Simulation summary

GGA-PBEsol run on indium gallium zinc oxide (ZnInGaO₄) in R3m, Si_O, site: O, ordered, coordinated by 1 Zn + 3 In, charge +4, Si relaxed off the lattice site, akin to an interstitial adjacent to a vacancy (remark: its small supercell probably lowers the symmetry; rough, as an atom is too loosely held to be harmonic) finished: smallest eigenvalue of the on-site force-constant matrix of Si = 28.3 eV/Å², intermediate principal on-site spring constant k_mid of silicon = 42.1 eV/Å², on-site spring constant k_max of silicon in the direction of greatest stiffness = 44.6 eV/Å²